With HSE06+D3, we obtain for CdInAlTe4 (cadmium indium aluminum telluride) (I-4) a magnetization M of 0.00 μB/atom.
Calculations on ordered GaSb0.75As0.25 (P-43m) with r2SCAN+rVV10 yield a volume per atom of 26.9 Å³/atom.
With r²SCAN, we obtain for Sc6VO12 (scandium vanadium oxide) (R-3) a magnetization M of 0.05 μB/atom.
Calculations on the Co-Al compound Co2Al (P4/mmm) with r²SCAN yield a bulk elastic modulus of 183 GPa.
With r²SCAN, we obtain for the V-Mn-Ru compound V5Mn4Ru (P4/mmm) a volume per atom of 13.3 Å³/atom.
With rev-vdW-DF2, we obtain for the Nb-Mo compound NbMo5 (Cmmm) a heat of formation of -0.06 eV atom⁻¹.
With r2SCAN with independent particles and HSE06's gap, where absorption reaches 1 per μm, we obtain for Mg2CdO3 (magnesium cadmium oxide) (P-3m1) (gap: HSE06, wavelength: 589, thickness: 500) (remark: by direct transitions alone, 0.35 eV above the indirect gap) a photon energy at α = 1 × 10⁴ cm⁻¹ of 4.15 eV.
Calculations on the (021) surface of YAgIn2 (Cmcm) with r²SCAN yield a γ_surf of 0.89 J/m2.
With r²SCAN, we obtain for the (2 0 1) surface of Nb2FeB2 (niobium iron boride) (P4/mbm) a work function φ of 4.37 eV.
Calculations on Mg2HgTe3 (magnesium mercury telluride) (Cc) with r²SCAN yield a magnetization M of 0.00 μB/atom.
Calculations on the (100) surface of Ca3Ga2P4 (C2/c) with r2SCAN+rVV10 yield a γ_surf of 0.83 J/m2.
Calculations on half-Heusler LiAlSi with HSE yield a calculated band gap Eg of 0.47 eV.